| crystal | symmetry | system | experimental value | functional | remark | result |
|---|---|---|---|---|---|---|
| Cs3AuTe | P63/mmc, No. 194 | at 1 GPa | - | HSE06@PBE | - | calculated energy gap 2.48 eV |
| Mo2Rh3 | P-3m1, No. 164 | at 5 GPa | - | PBEsol | - | V/N 14.1 Å³ per atom |
| Ga5AlN6 | R3, No. 146 | -1.6% axial strain in the [0001] direction | - | HSE06@PBE | - | calculated lowest direct band-gap energy E_dir 3.381 eV |
| Al2SeS | P-6m2, No. 187 | - | - | r2SCAN+rVV10 | - | harmonic average of the effective mass of holes over crystal directions 0.587 m_0 |
| Ga2AlInAsSb3 | Cm, No. 8 | - | - | PBEsol | - | length of lattice vector a 14.37 Å; b lattice parameter 4.314 Å; unit cell dimension c 7.485 Å; density 5.243 g/cm³; avg. NN distance r_NN 2.583 Å; angle between the a and c axes of the conventional cell 100.0 deg |
| Li2TaSbO6 | R3, No. 146 | - | - | PBEsol+U | - | electron effective mass m* 0.71 m_0 |
| In2PAs | P-4m2 | - | - | PBE | doubtful | stiffness matrix element C44 33.79 GPa; polycrystalline Poisson's ratio ν (Hill average) 0.297; Vickers hardness (empirical model) 3.803 GPa; v_L (polycrystal) 4.190 km/s; transverse wave speed c_T in a polycrystalline solid 2.250 km/s; Debye characteristic temperature from elastic data 246.3 K |
| InGaSe2 | - | sheet, +1.5% biaxial strain in its plane | - | MACE-MPA-0 (machine-learned potential) | - | lowest ω_opt(Γ) (< 0 if imaginary) 48.93 cm-1 |
| GeTaCSn | P3m1, No. 156 | at 6 GPa | - | PET-MAD-S 1.6 (machine-learned potential) | - | V/N 17.8 Å³ per atom |
| W2V2Se3Te5 | P3m1, No. 156 | - | - | LDA | - | magnetic moment per atom 0.12 Bohr magnetons per atom |
| GaAl3O6 | R3, No. 146 | - | - | PBE | - | harmonic average of the effective mass of holes over crystal directions 1.807 m_0 |
| LiGaSSe | P3m1 | - | - | PBE+D4 | - | E_form -0.68 eV atom⁻¹ |
| MgSbF5 | P21/c, No. 14 | +1.6% biaxial strain in (010), no Poisson relaxation | - | HSE06@PBE | - | calculated lowest direct band-gap energy E_dir 5.644 eV |
| BiI3 | P-31m | - | a = 7.5, c = 6.9 Å (bimolecular hexagonal cell, electron diffraction); BiI3 (R-3): density = 5.88 g/cm³ (290.65 K) | PBE+D3(BJ) | - | length of lattice vector a 7.511 Å; unit cell dimension c 6.922 Å; density 5.792 g/cm³; avg. NN distance r_NN 3.096 Å |
| V2TaNbO8 | C222 | - | - | SevenNet-0 (machine-learned potential) | - | G_Hill 41.17 GPa; Hill-averaged Young's modulus 113.2 GPa; polycrystalline Poisson's ratio ν (Hill average) 0.375; v_L (polycrystal) 6.170 km/s; transverse wave speed c_T in a polycrystalline solid 2.760 km/s; Debye characteristic temperature from elastic data 395.3 K |
| CdMnS2 | P3m1, No. 156 | - | - | PBE | not the ground state | magnetic moment per atom 1.25 Bohr magnetons per atom |
| CuAlI4 | - | sheet | - | PBE | - | electron effective mass m* 0.63 m_0 |
| S | Pbam, No. 55 | +2% axial strain in the [001] direction | - | r2SCAN+rVV10 | - | average DOS within approximately ±0.2 eV of the Fermi level 0.475 states/eV per atom; Fermi velocity averaged over the Fermi surface 7.513 10⁵ m/s |
| CdAg | Pm-3m | - | - | PBEsol | - | average DOS within approximately ±0.2 eV of the Fermi level 0.246 states/eV per atom; Fermi velocity averaged over the Fermi surface 15.60 10⁵ m/s; G_Hill 19.91 GPa; Hill-averaged Young's modulus 55.92 GPa; stiffness matrix element C11 99.94 GPa; stiffness matrix element C12 96.40 GPa |
| TaIrO4 | P21/c | - | - | r²SCAN | - | electron effective mass m* 0.84 m_0 |
| TiTaAl4 | Imma, No. 74 | -1.5% axial strain in the [010] direction | - | PBEsol | - | distance from Al to its farthest first-shell neighbor 2.938 Å; mean lateral strain ε_lat 0.435 % |
| GeSi2 | Imma, No. 74 | at 4.5 GPa | - | GFN1-xTB (tight binding) | doubtful: the gap is so narrow that the bands may be inverted | harmonic average of the effective mass of holes over crystal directions 0.216 m_0 |
| CrGaF5 | Immm, No. 71 | (010) plane strained biaxially by +4.5% | - | PBEsol | - | average DOS within approximately ±0.2 eV of the Fermi level 0.196 states/eV per atom; spin polarization ratio near the Fermi energy 100 %; maximum spin magnetic moment on a single atom 3.687 μB; mean in-plane stress σ_∥ (positive = tensile) 10.44 GPa |
| Ti2TaVSi4 | Pmmm | +2.4% uniaxial strain along [100], other dimensions held | - | PBE | - | calculated energy gap 0.00 eV |